Computed values

Task: estimate the HSE06 on r²SCAN+rVV10 geometries result for a 180° ferroelectric domain wall lying in the (31-40) plane of wurtzite MgS (array of kinks spaced 3.5 cells apart on an IDB*, wall moves as the kinks move) (remark: not checked against measurements).
Answer: wall energy 85.2 mJ/m² and barrier for the whole wall to move one step 48.9 mJ/m²

Task: estimate the LDA on r²SCAN+rVV10 geometries result for a 180° ferroelectric domain wall lying in the (10-10) plane of wurtzite Al0.750Y0.250N (zigzag IDB*, single disorder realization, 216 sites) (remark: not checked against measurements).
Answer: wall energy 114 mJ/m² and mean barrier for the wall to move one step, held flat 391 mJ/m²

Task: estimate the r²SCAN+rVV10 result for a 180° ferroelectric domain wall lying in the (10-10) plane of wurtzite GaN (IDB* (zigzag) inversion domain wall, biaxial strain -2% normal to the polar axis) (remark: not checked against measurements).
Answer: wall energy 383.7 mJ/m², barrier for the whole wall to move one step 660.1 mJ/m², field that removes the barrier for the whole wall to move at 0 K 32 MV/cm and change in polarization across the wall 285.3 μC/cm²

Task: estimate the r²SCAN+rVV10 result for the (11-20) 180° domain wall in R3c LiTaO3 (Y-oriented 180° wall, strained biaxially by +2% normal to the polar axis) (remark: not checked against measurements).
Answer: wall energy 73.1 mJ/m², barrier for the whole wall to move one step 17.7 mJ/m², field that removes the barrier for the whole wall to move at 0 K 2.2 MV/cm, change in polarization across the wall 112.9 μC/cm², expansion across the wall -1 pm and largest Bloch-like polar displacement in the wall 0.01 Å

Task: estimate the r2SCAN meta-GGA result for a 180° ferroelectric domain wall lying in the (11-20) plane of wurtzite BN (armchair inversion domain boundary, -4% biaxial strain perpendicular to the c axis) (remark: not checked against measurements).
Answer: wall energy 1096.0 mJ/m², barrier for the whole wall to move one step 1049.8 mJ/m² and change in polarization across the wall 455.0 μC/cm²

Task: estimate the r2SCAN meta-GGA result for the head-to-tail 90° domain wall on (101) in polar orthorhombic (Pca21) Hf0.5Zr0.5O2 (a twin that exchanges a and c, by the operation (c,-b,a), cations ordered in planes that alternate along b) (remark: not checked against measurements).
Answer: wall energy 581.5 mJ/m², barrier for the whole wall to move one step (with oxygen staying in its cation tetrahedron) 97.0 mJ/m² and change in polarization across the wall (with oxygen staying in its cation tetrahedron) 72.2 μC/cm²

Task: estimate the DFT (PBEsol) result for the head-to-tail 90° domain wall on the (101) plane in Pca21 ZrO2 (a twin that exchanges a and c, by the operation (c,-b,a)) (remark: not checked against measurements).
Answer: wall energy 538.6 mJ/m², barrier for the whole wall to move one step (with oxygen staying in its cation tetrahedron) 42.1 mJ/m² and change in polarization across the wall (with oxygen staying in its cation tetrahedron) 75.6 μC/cm²

Q: What does r²SCAN+rVV10 give for the 180° domain wall on (10-10) in wurtzite ZnO (the zigzag inversion boundary IDB*) (remark: not checked against measurements)?
A: The wall energy is 184.8 mJ/m², the barrier for the whole wall to move one step is 237.4 mJ/m², the field that removes the barrier for the whole wall to move at 0 K is 18 MV/cm and the change in polarization across the wall is 170.3 μC/cm².

Q: What does HSE06 on r²SCAN+rVV10 geometries give for the 180° domain wall on (110) in tetragonal BaTiO3 (at -3% biaxial strain across the polar axis) (remark: not checked against measurements)?
A: The wall energy is 41.8 mJ/m².

Q: What does PBEsol on r²SCAN+rVV10 geometries give for the 180° domain wall on (11-20) in wurtzite Al0.917Mg0.042Hf0.042N (the armchair inversion boundary, one random arrangement of 240 sites) (remark: not checked against measurements)?
A: The wall energy is 268 mJ/m² and the mean barrier for the wall to move one step, held flat is 264 mJ/m².

Task: estimate the r²SCAN+rVV10 result for the 180° DW on (010) in o-HfO2 (Pca21) (with the tetragonal pattern reversed and the polar layers in register, which is locally Pbca, strained across the polar axis by 0% along a and +3% along b) (remark: not checked against measurements).
Answer: wall energy -11 mJ/m², barrier for the whole wall to move one step (with oxygen crossing the cation plane) 261.7 mJ/m², field that removes the barrier for the whole wall to move at 0 K (with oxygen crossing the cation plane) 17 MV/cm, change in polarization across the wall (with oxygen crossing the cation plane) 137.2 μC/cm² and expansion across the wall -2 pm

Task: estimate the PBEsol on r²SCAN+rVV10 geometries result for a 180° ferroelectric domain wall lying in the (10-10) plane of wurtzite Zn0.750Ca0.250O (zigzag IDB*, single disorder realization, 216 sites) (remark: not checked against measurements).
Answer: wall energy 93 mJ/m² and mean barrier for the wall to move one step, held flat 158 mJ/m²

Task: estimate the r²SCAN+rVV10 result for t-PbTiO3, 180° domain wall, (110) wall plane (remark: not checked against measurements).
Answer: wall energy 192.7 mJ/m², barrier for the whole wall to move one step 112.2 mJ/m², change in polarization across the wall 193.3 μC/cm², expansion across the wall 1 pm and largest Bloch-like polar displacement in the wall 0.01 Å

Q: What does r²SCAN+rVV10 give for a 180° ferroelectric domain wall lying in the (21-30) plane of wurtzite CuI (array of kinks spaced 2.5 cells apart on an IDB*, wall moves as the kinks move) (remark: not checked against measurements; a lower form on the path isn't counted)?
A: The wall energy is 10.7 mJ/m², the barrier for the whole wall to move one step is 39.7 mJ/m² and the field that removes the barrier for the whole wall to move at 0 K is 26 MV/cm.

Q: What does HSE06 on r²SCAN+rVV10 geometries give for the 180° domain wall on (21-30) in wurtzite Zn0.917Mg0.083O (an IDB* with a kink every 2½ cells, whose step moves those kinks, one random arrangement of 216 sites) (remark: not checked against measurements)?
A: The wall energy is 159 mJ/m².

Q: What does r2SCAN meta-GGA give for the (11-20) 180° domain wall in R3c LiNbO3 (Y-oriented 180° wall, strained biaxially by +1% normal to the polar axis) (remark: not checked against measurements)?
A: The wall energy is 167.3 mJ/m², the barrier for the whole wall to move one step is 39.5 mJ/m² and the change in polarization across the wall is 163.3 μC/cm².